DFT results

At the non-spin-polarized r²SCAN+rVV10//rev-vdW-DF2 in VASP level, the reaction acac* → CH3C(O)CC(CH3)O* + H* on Ir(111) (acac: acetylacetonate) (remark: the same calculation in rev-vdW-DF2 missed its lab check; these minima needn't be the lowest) shows a forward barrier height from the neighbouring reactant-side minimum to the transition state of 0.131 eV and a reverse barrier from the local minimum just after the transition state of 0.455 eV.

According to DFT (r2SCAN), an In atom (bonded to 5 O at 2.00 to 2.17 Å) in non-crystalline In–Ga–Zn oxide with [In]:[Ga]:[Zn] = 10:1:1 (defect-free, melt-quenched sample 1) (remark: such values missed their lab check, which had only other elements; a learned potential made the glass; the sign means little, as η is near 1) has a quadrupole coupling constant C_Q of ¹¹⁵In of -197 MHz and an EFG asymmetry parameter η of 0.93.

According to rev-vdW-DF2, an ordered monolayer of the alkyne C6H10 (Si-H* + R-C≡CH → Si-CH=CHR*, R = butyl) on Si(111), with one H on each top Si atom (5.21 molecules per nm², 2 per cell) (remark: this kind of calculation missed its lab check; such tilts were far too large) has an avg. tail tilt vs. surface normal of 46 deg.

According to BEEF-vdW on rev-vdW-DF2 geometries, an ordered monolayer of the phosphonic acid C12H27O3P (R-PO(OH)2 → RPO3H* + ½ H2, R = dodecyl) on clean Au(111) single-crystal surface (molecular coverage 3.43 nm⁻², 1 per periodic cell) (remark: not checked against measurements; without the herringbone reconstruction) has a per-molecule reaction energy ΔE_r (from the uncoated surface and gaseous reactant, ΔE_r < 0 favorable) of -0.79 eV and a φ (uncoated substrate) of 5.35 eV.

According to LAK on r²SCAN geometries, an O atom (bonded to 2 In and 1 Zn at 1.96 to 2.06 Å) in amorphous InGaZnO4 of low density (5.53 g/cm³) (defect-free, quenched sample 6) (remark: such values missed their lab check; a learned potential made the glass) has an oxygen-17 quadrupolar coupling C_Q of 4.86 MHz.

At the RPBE on rescaled rev-vdW-DF2 geometries level, a single Ag-for-Ru substitution 1.3 Å under the terminating Al plane of RuAl(100) (remark: the same calculation in rev-vdW-DF2 missed its lab check on pure metals) shows a formation energy of substitutional Ag on the Ru site (referenced to the elemental solids) of 1.32 eV and a segregation energy E_seg with respect to the same type of site at a depth of 4.3 Å (negative if this site is favoured) of 0.70 eV.

According to r²SCAN+rVV10, the band of the bend of OH bonded to Si (mixed with the Si-O stretch of OH bonded to Si; the lower in wavenumber of 2 such; one mode per cell) at the reacting site before the step O-H* + HfCl4 → O-HfCl3* + HCl on α-cristobalite SiO₂(101) surface with 4.9 single silanol groups per nm² (cell covering 1.6 square nanometres) (remark: such values missed their lab check in r2SCAN+rVV10) has a band position (harmonic approximation) of 903 cm-1 and an ω_harm (D in place of H) of 660 cm-1.

According to DD-r²SCAN + one-dimensional multiphonon theory with HSE06 coupling, Ge on N's site in wurtzite GaN [P63mc] (net spin 2 μB at charge +3 and 3 μB at charge +2) (remark: one charge is never the lowest (negative U); the same atoms are lower as another defect; the spin is unsure; the carrier changes its orbital on the way; one vibration describes it poorly; from an extrapolated curve; the repulsion is overstated; such values missed their lab check badly, and real capture can be far faster) has a direct MPE hole capture cross section at 300 K (initial charge +2) of 6.2e-22 cm².